Computed values

compound & symmetry & case & method & remark & result \\
\hline
tetragonal Cu1 Fe1 Ir6 & P4/mmm, no. 123 & under uniaxial strain of -1.2% in the [110] direction & PBEsol+DMFT & - & largest lasting moment of a d shell in the paramagnet 1.065 μB; largest instantaneous moment of a d shell 2.106 μB; mass enhancement of the quasiparticles 1.262 \\
hexagonal Mo3 Ni2 O8 & P6$_3$mc, no. 186 & +2% isotropic strain within the (0001) plane & PBEsol+DMFT & doubtful: a label or description may not fit the structure that was computed & largest lasting moment of a d shell in the paramagnet 1.879 μB; largest instantaneous moment of a d shell 1.925 μB \\
rhombohedral Ag3 Mn3 S8 V1 & R$\bar{3}$m, no. 166 & keeping the Ag$_3$Mn$_3$VSe$_8$ lattice & PBEsol+DMFT & - & largest lasting moment of a d shell in the paramagnet 3.919 μB; largest instantaneous moment of a d shell 4.047 μB \\
rhombohedral Fe1 S6 Ti3 & R$\bar{3}$, no. 148 & - & PBEsol+DMFT & - & largest lasting moment of a d shell in the paramagnet 0.445 μB; largest instantaneous moment of a d shell 1.630 μB; mass enhancement of the quasiparticles 1.322 \\
triclinic Ag1 Al1 Cu2 Ni12 & P$\bar{1}$, no. 2 & -1.5% isotropic strain within the (010) plane & PBEsol+DMFT & - & largest lasting moment of a d shell in the paramagnet 0.297 μB; largest instantaneous moment of a d shell 1.018 μB; mass enhancement of the quasiparticles 2.094 \\
Mg6Rh2Pt & P-3m1 & +2% biaxial strain in the (0001) plane & PBEsol+DMFT & - & largest lasting moment of a d shell in the paramagnet 0.021 μB; largest instantaneous moment of a d shell 0.947 μB; mass enhancement of the quasiparticles 1.040 \\
C15 NbCr2 & Fd-3m & - & PBEsol+DMFT & - & largest lasting moment of a d shell in the paramagnet 0.245 μB; largest instantaneous moment of a d shell 2.000 μB; mass enhancement of the quasiparticles 1.258 \\
SrPdS2O & Cmcm & - & PBEsol+DMFT & - & largest lasting moment of a d shell in the paramagnet 0.161 μB; largest instantaneous moment of a d shell 0.958 μB; mass enhancement of the quasiparticles 1.139 \\